Calculated properties

| Compound | Symmetry | System | Method | Remark | Result |
|---|---|---|---|---|---|
| β-Si3N4(0001) with 6.0 NH2 and 6.0 NH per nm² | - | gain peak (mostly the N-H stretch of weakly hydrogen-bonded NH2 bonded to Si) in the infrared difference spectrum (after less before, reacting groups only, field normal to the surface, 20 cm-1 line width) of the step N-H* + HfI4 → N-HfI3* + HI, 1.5 nm² cell | r2SCAN+rVV10 | not checked against measurements; the product may have lower forms | infrared intensity per cell of a single line as high as the gain peak 29 km/mol |
| O vacancy near the amorphous La$_{2}$O$_{3}$/amorphous SiO$_{2}$ interface | - | 3.3 Å from interface 2 in a-SiO$_{2}$, coordinated by 2 Si | HSE06 | one site in one model | net spin polarization N↑ − N↓ in charge state +2 0.00 μ_B; nearest Si–Si spacing across the vacancy for q = +2 4.38 angstrom |
| single C atom adsorbed on Ir(100) | - | - | PBEsol | the same calculation in r2SCAN+rVV10 missed its lab check on barriers | hopping diffusion barrier E$_{hop}$ along the lowest-barrier direction 1.174 eV |
| crystalline InP (F-43m) containing 6.25 Sc_In impurities per hundred In sites (1.2×10²¹ cm⁻³) | - | periodic dopant array, charge state q = 0, cell fixed to the undoped r2SCAN+rVV10 lattice, no SOC | TASK on r2SCAN geometries | not checked against measurements | Sc d second-lowest conduction-band level, mean energy relative to the valence band maximum 4.43 eV; lowest energy of the second-lowest Sc d-like level lying in the conduction band, measured from the valence-band maximum 4.20 eV; top of the second-lowest Sc d level in the conduction band above the valence band edge 4.56 eV; occupation of the second-lowest Sc d level in the conduction band 0.0 %; Sc projection of the second-lowest Sc d-like band in the CB 34 % |
| GaN(0001) surface with Cl at three-quarter coverage with respect to the top Ga layer | - | one impact of a neutral 25 eV Ar atom, incident normal to the surface, aimed at a point 0.1 Å from the highest Ga atom, on a line 1.78 Å from Cl 1.8 Å above the top and 1.85 Å from Cl 1.8 Å above the top, slab at 0 K, at the time of maximum force acting on the projectile | r2SCAN molecular dynamics | one trajectory, not a mean | force on the incident particle 26.6 eV/Å; separation between the projectile and its nearest Ga neighbour 1.65 angstrom; projectile depth d below the host's uppermost atom (d < 0 above it) -1.43 angstrom |
| amorphous In-Ga-Zn-O (In:Ga:Zn = 3:1:1) | - | O atom (bonded to 1 Ga and 2 Zn at 1.81 to 1.94 Å), no defects, quench #5 | r2SCAN with semicore states | such values missed their lab check; a learned potential made the glass | nuclear quadrupole coupling constant C_Q of ¹⁷O 4.78 MHz |
| beta-Ga$_{2}$O$_{3}$ | C2/m, monoclinic | Sn–Be complex ($\mathrm{Sn_{Ga}}$–$\mathrm{Be_{Ga}}$), charge 0, on the Ga site with 4 O at 1.84 to 1.87 Å and the Ga site with 6 O at 1.94 to 2.08 Å, atom: O with 1 Be at 1.91 Å, 1 Sn at 2.04 Å and 2 Ga at 2.09 to 2.10 Å, 1.9 Å from the defect | r2SCAN ΔSCF | such values missed their lab check | O 1s binding energy shift with respect to the corresponding site in the pristine bulk -0.39 eV; O 1s BE shift referenced to the mean over O sites in the pristine host -0.29 eV; O 1s initial-state CLS vs. the equivalent site in defect-free bulk -0.30 eV; final-state term of the O 1s CLS (referenced to the equivalent site in the defect-free bulk) -0.09 eV |
| cleavage of HCHO* into HCO* and H* on the (0001) face of ruthenium predosed with 1.9 chd per square nanometre | - | 1.59 nm² cell, chd: 1,3-cyclohexadiene | optB88-vdW//rev-vdW-DF2 | the same calculation in rev-vdW-DF2 missed its lab check on clean surfaces' barriers; an adsorbed state may be short-lived | reverse barrier referenced to the products adsorbed separately 0.39 eV |